Calculated properties

Formula; Theory; Remark; Formation energy (against CH4(g) and H2(g)) [eV]
cyclic CH₂CH₂CH₂CHCH₂CH₂CHCH adsorbed on the Ir(211) surface; optB88-vdW//rev-vdW-DF2; the same calculation in rev-vdW-DF2 missed its lab check; 4.94